Computed values

adsorbed Ru(CH3C(CH)C(CH2)CH3)(CO)3 on the (10-15) surface of ruthenium
functional: r²SCAN+rVV10//rev-vdW-DF2
remark: the same calculation in rev-vdW-DF2 missed its lab check
formation energy (against Ru(s), CH4(g), H2O(g) and H2(g)): 7.10 eV

NH2NH adsorbate on Ir(211)
functional: rev-vdW-DF2
remark: this method missed its lab check
formation energy (against NH3(g) and H2(g)): 0.06 eV

Hf(NH2) adsorbed on the Hf/N termination of HfN(100)
functional: rev-vdW-DF2
remark: this method missed its lab check
formation energy (against Hf(s), NH3(g) and H2(g)): 0.14 eV

N on O's site in amorphous In-Ga-Zn oxide (In:Ga:Zn = 10:1:1), at an O site originally bonded to In at 2.15 Å, In at 2.15 Å, In at 2.21 Å, In at 2.21 Å, Fermi level at the conduction band minimum, against ½N2 and ½O2
functional: HSE06 (relaxed in HSE06)
remark: a learned potential made the glass; not checked against measurements, and a related check on crystals missed; one site in one model
formation energy (charge +1): 5.93 eV
formation energy (charge 0): 4.96 eV
formation energy (charge -1): 3.87 eV

interstitial F in amorphous In-Ga-Zn-O with an In:Ga:Zn atomic ratio of 3:1:2, site where it relaxes to a fluoride ion in the -1 charge state, F coordinated to Zn (2.06 Å) and In (2.11 Å), Fermi level at the CBM, relative to ½F2
functional: DFT-HSE06
remark: a learned potential made the glass; not checked against measurements; one site in one model; includes a lasting rearrangement of the glass
formation energy (charge -1): -2.69 eV

Ta(CH3O)3(NH2) on N-terminated ε-TaN(10-11)
functional: rev-vdW-DF2
remark: this method missed its lab check
formation energy (against Ta(s), CH4(g), H2O(g), NH3(g) and H2(g)): -3.55 eV

RhCl on Rh(111) with 6.0 preadsorbed O atoms per nm², cell cross-section 1.01 nm^2
functional: rev-vdW-DF2
remark: this method missed its lab check on clean surfaces
formation energy (against Rh(s), HCl(g) and H2(g)): 0.36 eV
change in adsorption energy from the clean surface (positive if weaker): 0.13 eV

CH2C(CH2)N on Ni-terminated δ-Ni2Si(100), axes b < a < c
functional: r²SCAN+rVV10//rev-vdW-DF2
remark: the same calculation in rev-vdW-DF2 missed its lab check
formation energy (against CH4(g), NH3(g) and H2(g)): 3.41 eV